Computed values

With DFT-PBEsol, we obtain for Hg4 La1 Zn1 in Pmma a density of states within about 0.4 eV of the Fermi level of 0.419 states/eV per atom.
Calculations on As1 Ga4 P2 Sb1 in P3m1 with GFN1-xTB (tight binding) yield a volume of 24 Å³ per atom.
With DFT-r2SCAN, we obtain for Nb1 Si1 V2 in Ama2 a lattice constant a of 4.881 Å, a lattice constant b of 6.807 Å, a lattice constant c of 6.793 Å, a density of 6.560 g/cm³ and a mean distance to the nearest neighbour of 2.444 Å.
Calculations on Br1 H1 O1 Pb1 in P63mc with HSE12 yield a computed smallest direct gap of 4.281 eV.